Simulation summary

According to r²SCAN, the (011) surface of orthorhombic Y2RuIrGa [Imm2] (outermost layer Ga, subsurface Ru) has a work function Φ of 4.19 eV.
At the r²SCAN level, the (111) surface of Ti3InN [Pm-3m] (ending in Ti3In over N) shows a work function Φ of 4.24 eV.
According to r²SCAN, the (100) surface of tetragonal MnSi2 [P4/mmm] (outermost layer Mn, subsurface 2 Si) has a work function Φ of 3.94 eV.
At the r²SCAN level, the (101) surface of YRhGe [Pnma] (ending in Y2Ge over Rh) shows a work function Φ of 2.96 eV.
According to r²SCAN, the (0001) surface of trigonal NiRh3Ga2 [P-3m1] (outermost layer half a plane of Rh, subsurface Ga) has a work function Φ of 4.62 eV.
According to r²SCAN, the (100) surface of antiperovskite Fe3NiN (outermost layer FeNi, subsurface Fe2N) has a work function Φ of 4.57 eV.
At the r²SCAN level, the (10-10) surface of hexagonal YRu3B2 [P6/mmm] (outermost layer B, subsurface 2 Ru) shows a work function Φ of 5.25 eV.
According to r²SCAN, the (110) surface of body-centered tetragonal In (outermost layer half a plane of In, subsurface In) has a work function Φ of 4.05 eV. As measured, In (I4/mmm) has a work function of 4.09 eV (polycrystal, photoelectric effect).
According to r²SCAN, the (110) surface of monoclinic Sr2PtIrO6 [C2/m] (outermost layer O, subsurface Sr) has a work function Φ of 4.32 eV.
At the r²SCAN level, the (100) surface of orthorhombic NdIrIn2 [Cmcm] (outermost layer NdIrIn2, subsurface NdIrIn2) shows a work function Φ of 3.92 eV.
According to r²SCAN, the (101) surface of tetragonal La3V2N6 [I4/mmm] (outermost layer VN, subsurface N) has a work function Φ of 3.01 eV.
According to r²SCAN, the (100) surface of anticotunnite Mg2Si (outermost layer Mg, subsurface Mg and 2 Si) has a work function Φ of 3.11 eV.